Calculated properties

amorphous In-Ga-Zn oxide (In:Ga:Zn = 4:2:3), Zn atom (bonded to 4 O at 1.91 to 2.05 Å), defect-free, quenched sample 1 | HSE06 on r2SCAN geometries (remark: such values missed their lab check; a learned potential made the glass) | ⁶⁷Zn C_Q -13.5 MHz
amorphous SiBCN with 8% H (modelled as Si28B24N54C8H10), one CH4 molecule, at one cell's bottleneck, in a ring of 3 Si, 4 B, 1 C and 6 N atoms, centred 1.37 Å from the nearest atom of the undisturbed glass, closest contact H to H 1.90 Å, at the transition state | r2SCAN+rVV10 (remark: the glass is a bond-switching model; for the intact gas, which may also react with the glass) | 7th highest harmonic vibrational wavenumber of the guest in the rigid glass 1370 cm-1 | 8th highest harmonic vibrational wavenumber of the guest in the rigid glass 1370 cm-1 | 9th highest harmonic vibrational wavenumber of the guest in the rigid glass 1340 cm-1 | 10th highest harmonic vibrational wavenumber of the guest in the rigid glass 640 cm-1 | 11th highest harmonic vibrational wavenumber of the guest in the rigid glass 560 cm-1 | 12th highest harmonic vibrational wavenumber of the guest in the rigid glass 440 cm-1
AlN, O incorporated on the N sublattice (O_{N}), charge state +1, free-carrier scattering neglected, defect concentration 1 × 10²⁰ cm⁻³, directionally averaged | HSE06 (partly with r2SCAN force constants) + T-matrix and Boltzmann transport (remark: the same calculation in r2SCAN missed its lab check on dopants that give free carriers; the defect's scattering is probably a little low) | lattice thermal conductivity κ_L at 200 K 572 W/mK | lattice thermal conductivity κ_L at 400 K 198 W/mK | lattice thermal conductivity κ_L at 600 K 120 W/mK
MoCp2Cl adsorbed on Mo(110) | RPBE//rev-vdW-DF2 (remark: the same calculation in rev-vdW-DF2 missed its lab check; some starts fell apart, so it may be short-lived) | ΔE_form (ref. Mo(s), CH4(g), HCl(g), H2(g)) 10.72 eV